At the r2SCAN+U level, Ca3Co(SeO3)4 (I41/a) shows an elastic constant (C16) of -2.4 GPa.
According to r2SCAN meta-GGA, Gd4ON3 (Cmmm) has a volume of 15.1 Å³/atom.